Simulation summary

We ran DFT-r2SCAN on Ru3Ge (space group Fm-3m, No. 225) and found that its ΔH_f is 0.15 eV per atom. When HgIn4P4Se (space group R3m, No. 160) is calculated with TPSS (remark: doubtful: it includes the strain energy of another functional's geometry), the ΔH_f is -0.20 eV per atom. We ran rVV10 on NbWMoTe6 (space group Cm, No. 8) and found that its ΔH_f is -0.17 eV per atom. When NiZnGe6N6 (space group Fm-3m, No. 225) is calculated with PET-OMat-S (machine-learned potential), the ΔH_f is 1.16 eV per atom. When Li4CuCl5 (space group R3m, No. 160) is calculated with AM05 (remark: doubtful: it includes the strain energy of another functional's geometry), the ΔH_f is -1.49 eV per atom. When C10H6As4Se4 (space group Fmmm, No. 69) is calculated with rVV10, the ΔH_f is 0.31 eV per atom. We ran DFT-HSE06 on cubic perovskite lead zirconate (remark: doubtful: it includes the strain energy of another functional's geometry) and found that its ΔH_f is -2.54 eV per atom. When Ti2Rh2GaAl (space group P-6m2, No. 187) is calculated with DFT-r2SCAN, the ΔH_f is -0.81 eV per atom. We ran vdW-DF-C09 on Ti3MoAl2 (space group P-3m1, No. 164) (remark: doubtful: it includes the strain energy of another functional's geometry) and found that its ΔH_f is -0.39 eV per atom. We ran DFT-PBEsol on Mo2P (space group I4/mcm) and found that its ΔH_f is -0.41 eV per atom. We ran DFT-r2SCAN on Sc4CuO7 (space group C2/m, No. 12) and found that its ΔH_f is -3.17 eV per atom. We ran RPA@r2SCAN on Nb2VW3 (space group P4/mmm, No. 123) and found that its ΔH_f is -0.01 eV per atom.